Cu4Zn2SiGeSe5S3 (P1); LDA (remark: doubtful: it includes the strain energy of another functional's geometry); mixing enthalpy with respect to P1 Cu4Zn2Si2Se5S3 and P1 Cu4Zn2Ge2Se5S3: -0.488 meV per atom